Computed values

compound & space group & case & functional & r²SCAN adsorption energy of CH$_3$ [eV] \\
\hline
Ir$_2$La$_5$O$_{12}$ & #12 & (10$\bar{1}$) surface, slab: large & r²SCAN & 0.35 \\
UCoGa5 & P4/mmm & (001) surface & r²SCAN & 0.83 \\
GaPdBa & #62 & (101) surface & r²SCAN & 0.31 \\
Ni$_2$Co$_2$GdB & #35 & (001) surface & r²SCAN & -0.09 \\